InGaZnO4 (amorphous, low density, 4.75 g/cm³), O atom (bonded to 2 In and 1 Zn; 2.62 Å from the defect) at interstitial H (charge +1; as a hydroxyl; nearest metals In at 2.6 Å, In at 2.6 Å, Ga at 2.8 Å, Zn at 3.4 Å and In at 3.5 Å) by HSE06 on r2SCAN geometries (remark: such values missed their lab check; a learned potential made the glass) → C_Q(¹⁷O) 3.49 MHz